DFT results

| formula | symmetry | functional | compression modulus [GPa] |
|---|---|---|---|
| Cu2IrHf | P4/mmm | DFT (PBEsol) | 194 |
| In3BN4 | P-43m | GFN1-xTB (tight binding) | 108 |